scalar-relativistic PBE0 gives a pair of neutral Tc and Sb atoms in vacuum (lowest electronic state found, relative to the separate atoms) (remark: not checked against measurements) a potential energy of interaction with the atoms 0.35 Å apart of 8526.2 eV, a potential energy of interaction with the atoms 0.4 Å apart of 5857.9 eV, a potential energy of interaction with the atoms 0.45 Å apart of 4211.5 eV, a potential energy of interaction with the atoms 0.5 Å apart of 3129.2 eV, a potential energy of interaction with the atoms 0.6 Å apart of 1795.3 eV and a potential energy of interaction with the atoms 0.7 Å apart of 1032.2 eV.
scalar-relativistic LDA predicts that a pair of neutral Li and Sr atoms in vacuum (lowest electronic state found, relative to the separate atoms) (remark: not checked against measurements) has a potential energy of interaction with the atoms 0.35 Å apart of 730.0 eV, a potential energy of interaction with the atoms 0.4 Å apart of 534.5 eV, a potential energy of interaction with the atoms 0.45 Å apart of 395.3 eV, a potential energy of interaction with the atoms 0.5 Å apart of 296.3 eV, a potential energy of interaction with the atoms 0.6 Å apart of 175.3 eV and a potential energy of interaction with the atoms 0.7 Å apart of 111.2 eV.
scalar-relativistic r²SCAN predicts that an isolated pair of neutral P and Sb atoms (lowest electronic state found, relative to the separate atoms) (remark: not checked against measurements; the basis may hold a barely bound electron too tightly) has a potential energy of interaction with the atoms 0.4 Å apart of 2633.9 eV.
scalar-relativistic Hartree-Fock predicts that a pair of neutral Be and Cd atoms in vacuum (lowest electronic state found, relative to the separate atoms) (remark: not checked against measurements) has a potential energy of interaction with the atoms 1.5 Å apart of 7.198 eV, a potential energy of interaction with the atoms 1.6 Å apart of 5.342 eV, a potential energy of interaction with the atoms 1.8 Å apart of 3.039 eV, a potential energy of interaction with the atoms 2 Å apart of 1.643 eV, a potential energy of interaction with the atoms 2.2 Å apart of 0.833 eV and a potential energy of interaction with the atoms 2.4 Å apart of 0.439 eV.
scalar-relativistic MP2 gives a pair of neutral Rh and W atoms in vacuum (lowest electronic state found, relative to the separate atoms) (remark: not checked against measurements; lacks spin-orbit coupling, which matters here; less sure, as one determinant describes the pair poorly) a potential energy of interaction with the atoms 2 Å apart of -3.932 eV.
scalar-relativistic ωB97M-V gives a pair of neutral Br and Sb atoms in vacuum (lowest electronic state found, relative to the separate atoms) (remark: not checked against measurements) a potential energy of interaction with the atoms 0.3 Å apart of 10566.6 eV, a potential energy of interaction with the atoms 0.35 Å apart of 7193.8 eV, a potential energy of interaction with the atoms 0.4 Å apart of 5059.6 eV, a potential energy of interaction with the atoms 0.45 Å apart of 3563.8 eV, a potential energy of interaction with the atoms 0.5 Å apart of 2589.1 eV and a potential energy of interaction with the atoms 0.6 Å apart of 1476.9 eV.
scalar-relativistic MP2 gives a pair of neutral Ne and Ba atoms in vacuum (lowest electronic state found, relative to the separate atoms) (remark: not checked against measurements) a potential energy of interaction with the atoms 0.2 Å apart of 9823.7 eV, a potential energy of interaction with the atoms 0.25 Å apart of 6050.5 eV, a potential energy of interaction with the atoms 0.3 Å apart of 4019.1 eV, a potential energy of interaction with the atoms 0.4 Å apart of 1985.4 eV, a potential energy of interaction with the atoms 0.45 Å apart of 1434.7 eV and a potential energy of interaction with the atoms 0.5 Å apart of 1062.4 eV.
scalar-relativistic Hartree-Fock predicts that an isolated pair of neutral He and Hg atoms (lowest electronic state found, relative to the separate atoms) (remark: not checked against measurements) has a potential energy of interaction with the atoms 0.35 Å apart of 735.9 eV, a potential energy of interaction with the atoms 0.4 Å apart of 521.0 eV, a potential energy of interaction with the atoms 0.45 Å apart of 376.0 eV, a potential energy of interaction with the atoms 0.5 Å apart of 276.5 eV, a potential energy of interaction with the atoms 0.6 Å apart of 157.6 eV and a potential energy of interaction with the atoms 0.7 Å apart of 95.52 eV.
scalar-relativistic CCSD(T) gives an isolated pair of neutral Li and In atoms (lowest electronic state found, relative to the separate atoms) (remark: not checked against measurements) a potential energy of interaction with the atoms 0.1 Å apart of 9840.9 eV, a potential energy of interaction with the atoms 0.125 Å apart of 6782.9 eV, a potential energy of interaction with the atoms 0.15 Å apart of 4934.2 eV, a potential energy of interaction with the atoms 0.2 Å apart of 2931.4 eV, a potential energy of interaction with the atoms 0.25 Å apart of 1891.5 eV and a potential energy of interaction with the atoms 0.3 Å apart of 1260.1 eV.
scalar-relativistic LDA gives a pair of neutral Mg and Au atoms in vacuum (lowest electronic state found, relative to the separate atoms) (remark: not checked against measurements) a potential energy of interaction with the atoms 1.2 Å apart of 46.66 eV, a potential energy of interaction with the atoms 1.3 Å apart of 29.55 eV, a potential energy of interaction with the atoms 1.4 Å apart of 18.52 eV, a potential energy of interaction with the atoms 1.5 Å apart of 11.29 eV, a potential energy of interaction with the atoms 1.6 Å apart of 6.499 eV and a potential energy of interaction with the atoms 1.8 Å apart of 1.160 eV.
scalar-relativistic MP2 gives an isolated pair of neutral Mg and I atoms (lowest electronic state found, relative to the separate atoms) (remark: not checked against measurements) a potential energy of interaction with the atoms 0.5 Å apart of 1216.3 eV, a potential energy of interaction with the atoms 0.6 Å apart of 718.4 eV, a potential energy of interaction with the atoms 0.7 Å apart of 447.2 eV, a potential energy of interaction with the atoms 0.8 Å apart of 276.3 eV, a potential energy of interaction with the atoms 0.9 Å apart of 172.9 eV and a potential energy of interaction with the atoms 1 Å apart of 111.6 eV.
scalar-relativistic Hartree-Fock predicts that a pair of neutral Ni and As atoms in vacuum (lowest electronic state found, relative to the separate atoms) (remark: not checked against measurements) has a potential energy of interaction with the atoms 1.2 Å apart of 39.86 eV, a potential energy of interaction with the atoms 1.3 Å apart of 26.15 eV, a potential energy of interaction with the atoms 1.4 Å apart of 17.63 eV, a potential energy of interaction with the atoms 1.5 Å apart of 11.68 eV, a potential energy of interaction with the atoms 1.6 Å apart of 7.820 eV and a potential energy of interaction with the atoms 1.8 Å apart of 3.661 eV.